ωB97M(2)//PBE0-D3(BJ) gives the gas-phase reaction Sn(nBu)Cl3 → SnHCl3 + C4H8 (C4H8: 1-butene) (remark: not checked against measurements) a reaction enthalpy at 298 K of 131.3 kJ/mol. ωB97M-V//ωB97X-D3(BJ) gives the gas-phase dissociative ionization e⁻ + ZnEt(OH) → Zn(OH)⁺ + C2H5 + 2 e⁻ (remark: not checked against measurements) a thermochemical threshold energy at 0 K of 11.63 eV. optB88-vdW//r²SCAN+rVV10 gives bis(cyclopentadienyl)dimethylhafnium adsorbed on amorphous SiO2 surface with an OH density of 4.1 nm⁻² (lateral cell area: 1.45 nm²) (remark: not checked against measurements; one patch of a glass that a learned potential made; the slab has a lower form) a molecular adsorption energy (negative if bound) of -1.44 eV. rev-vdW-DF2 predicts that cyclo[C(CH2CH3)CH2CH2CH2CH2CH2](ads) on Ru(10-11) has a net Bader charge on the adsorbate of -0.08 e, a work function change on adsorption (one adsorbate per 0.93 nm²) of -1.40 eV and a highest harmonic wavenumber of the adsorbate of 3008 cm-1. RPBE//rev-vdW-DF2 predicts that the reaction Mo((CH3)3CN)2(N(CH3)2)* → Mo((CH3)3CN)2* + N(CH3)2* on Si-terminated Mo3Si(110) has an activation barrier from the adsorbed reactant of 0.84 eV. a mean-field microkinetic model on RPBE//rev-vdW-DF2 (worse than guessing on published processes) gives thermally activated atomic layer deposition of Al3Ti on the Al termination of Al3Ti(110) by successive exposures to Ti[N(CH3)2]4, Al(CH3)3 and then H2 (doses: 10 Pa for 2 s then 100 Pa for 10 s then 100 Pa for 10 s, with 5 s purges) (remark: this model missed its lab check; the model has no sink for the precursor's carbon, so any that stays limits growth; saturation is unsure, as dense layers rebuild the surface; the cycles deposit an excess of the co-reactant's metal, with solid C favoured; the co-reactant alone keeps depositing its own metal) a net Al growth per cycle (400 °C) of 4.9 atoms/nm² and a net Ti growth per cycle (400 °C) of 0.00 atoms/nm². PBE0-D3(BJ)//ωB97X-D3(BJ) gives the gas-phase electron-impact dissociative ionization Cr(PF3)2 + e⁻ → PF3⁺ + Cr(PF3) + 2e⁻ (remark: not checked against measurements) a thermochemical threshold energy at 0 K of 11.51 eV. r²SCAN+rVV10//rev-vdW-DF2 predicts that the MoF/Mo(111) adsorption system (remark: the same calculation in rev-vdW-DF2 missed its lab check) has a formation energy (against Mo(s), HF(g) and H2(g)) of -1.75 eV.